At the DFT (r2SCAN) level, a Si dangling bond (backed by two Ge and one O) with added O near the interface of HfO2/SiO2 on Si0.75Ge0.25(001) strained to Si (interface 4: lower (001) face of Si₀.₇₅Ge₀.₂₅ abutting SiO₂, 0.4 Å into Si₀.₇₅Ge₀.₂₅) (remark: one site in one model; shallow levels aren't counted; a lower structure may be missing; the passivant also bonds to other atoms; includes a wider rearrangement of the stack) shows a sole stable charge state within the Si₀.₇₅Ge₀.₂₅ band gap of -1 e.